DFT results

r2SCAN predicts that Ti3MoFe8 in R3m has an energy of formation of -0.11 eV/atom.
r²SCAN+rVV10 gives Gd2SnO4 in Pnma an energy of formation of -3.06 eV/atom.
r2SCAN gives YInTiO5 in Pbam an energy of formation of -2.98 eV/atom.
r²SCAN+rVV10 gives PbNd2Si2Se8 in Cc an energy of formation of -1.22 eV/atom.
r2SCAN gives RbAgSnBi2 in Pmc21 an energy of formation of -0.12 eV/atom.
r²SCAN+rVV10 gives NbPTe3Se in P-1 an energy of formation of -0.34 eV/atom.
r2SCAN predicts that Ta5Ni6Sn6 in Cm has an energy of formation of -0.23 eV/atom.
r2SCAN gives Sc2Mo3 in I4/mmm an energy of formation of 0.08 eV/atom.